Calculated properties

Calculations on isolated tin in 2-nm-thick HfO₂ atop 1.3-nm-thick SiO₂ with HSE06 trap levels in a Markov noise model with charge-sheet steps yield a log10 of the random telegraph noise in µV of 1.96.